Q: What does DFT (r2SCAN) give for Hf4GaSn [#57] (SL with (m, n) = (2, 2))?
A: The average distance from Ga to its 10 nearest neighbors is 2.823 angstrom.